Calculated properties

[DFT (r2SCAN)] GdScCu4 (Pmma), 1 + 1 superlattice: magnetization M = 1.23 Bohr magnetons per atom
[DFT-PBEsol] Hf4Fe3Ir (P4/mmm): magnetization M = 0.10 Bohr magnetons per atom
[DFT (r2SCAN)] Cr3Fe3N2 (P321), 1 + 1 superlattice: magnetization M = 1.86 Bohr magnetons per atom
[DFT-PBEsol] Rh2Cu3Ni3 (Pmmm), 1 + 1 superlattice (remark: doubtful): magnetization M = 0.04 Bohr magnetons per atom
[GAM] Ni2Pd3Au (Cmmm): magnetization M = 0.38 Bohr magnetons per atom
[DFT-PBEsol] VFeNi2 (P4/mmm) (remark: doubtful): magnetization M = 0.22 Bohr magnetons per atom
[HISS] PuRh3B2 (P6/mmm): magnetization M = 0.98 Bohr magnetons per atom
[DFT (r2SCAN)] MnFe3Co3Pt (Pmm2), 1 + 1 superlattice: magnetization M = 2.17 Bohr magnetons per atom
[LDA+U] CsMnBr3 (P6_3/mmc) (remark: not the ground state): magnetization M = 1.00 Bohr magnetons per atom
[DFT-PBEsol] CrIr3 (Pm-3m): magnetization M = 0.27 Bohr magnetons per atom
[hybrid DFT (HSE06)] Ni6MnBi (Fm-3m), 1 + 1 superlattice: magnetization M = 0.80 Bohr magnetons per atom
[DFT-PBEsol] MnCo2Sn (P4/mmm): magnetization M = 1.25 Bohr magnetons per atom [experiment: MnCo2Sn (phase not stated): saturation moment per atom 1.26 μB (5 K, SQUID magnetometry)]